First-principles data

We ran EAM (force field) on a (10-11)-oriented surface of Ag<sub>6</sub>Pd<sub>7</sub> [R-3m, no. 166] (4.4 Å slab) and found that its surface energy is 1.2 J/m².
We ran AM05 on neutral O<sub>i</sub> in TaBi<sub>3</sub>O<sub>7</sub> [C222<sub>1</sub>, no. 20] (pure-element reservoirs, 44-atom supercell) (remark: doubtful: it includes the strain energy of another functional's geometry) and found that its defect formation energy is 1.3 eV.
We ran r2SCAN+SOC on a (10-10)-oriented surface of tungsten tetraboride [P6<sub>3</sub>/mmc, no. 194] (7.6 Å slab) and found that its density of states within about 0.2 eV of the Fermi level is 0.253 states/eV per atom.
We ran r2SCAN on a (001)-oriented surface of AlCuAg [P2<sub>1</sub>/m, no. 11] (8.2 Å slab) and found that its mean distance to the nearest neighbour is 2.562 Å, its distance between the film's outermost nuclei is 6.668 Å and its shortest distance between two atoms is 2.531 Å.
We ran r2SCAN on a (010)-oriented surface of Ga<sub>5</sub>P<sub>3</sub>As<sub>2</sub> [Imm2, no. 44] (9.8 Å slab) and found that its electron affinity is 4.2 eV.
When GaCa<sub>5</sub> [P4/mmm, no. 123] is calculated with HSE06, the calculated band gap is 0.0 eV.
When neutral Zn<sub>Mg</sub> in Ga<sub>4</sub>ZnMgO<sub>8</sub> [R3m, no. 160] (pure-element reservoirs, 56-atom supercell) is calculated with r2SCAN, the defect formation energy is 3.0 eV.
We ran r2SCAN on cobalt orthotitanate [Imma, no. 74] (remark: not the ground state) and found that its lattice constant a is 5.887 Å, its lattice constant b is 5.947 Å and its lattice constant c is 8.517 Å.